Within r²SCAN+U+rVV10, haydeeite (Cu3MgO6H6Cl2) is found to have an incompressibility of 51 GPa. Within r2SCAN, the (110) surface plane of Ga3PdSr [Cmcm, #63] is found to have a surface energy of 0.9 J m⁻². Within r2SCAN, PtIr3La6 [P21/m, #11] is found to have a modulus of rigidity (G) of 16 GPa and an E of 43 GPa. The (041) surface plane of Zn5Ca2Si [Cmcm, #63] was studied in r2SCAN, where its surface energy equals 1.0 J m⁻². Ba24Si7O40As [I-4m2, #119] was studied in r²SCAN0, where its heat of formation equals -3.1 eV per atom. SnHgAs2 [I-42d, #122] was studied in r²SCAN+rVV10, where its modulus of rigidity (G) equals 25 GPa and its E equals 66 GPa. Ga24Nb7Sb [P4/mmm, #123] was studied in r2SCAN, where its heat of formation equals -0.2 eV per atom. AlCu3Ca4 [Cm, #8] was studied in r2SCAN, where its incompressibility equals 38 GPa. Within PET-MAD, the (11-21) surface of MoAlSi [P3212] is found to have a non-dissociative H2O adsorption energy for structures optimised and evaluated with a machine-learning interatomic potential of -1.01 eV. Within r2SCAN, Ni3Ge [P63/mmc, #194] is found to have a heat of formation of -0.2 eV per atom. As measured, Ni3Ge (Pm-3m) has a formation enthalpy of -117 kJ/mol. Within r²SCAN+rVV10, GaN is found to have a heat of formation of -0.7 eV per atom. When it is measured, the formation enthalpy is -37.7 kcal/mol, or -0.817 eV/atom (N2 equilibrium pressure). Within r2SCAN, Li2PtIn [F-43m] is found to have a magnetic moment of 0.0 Bohr magnetons per atom.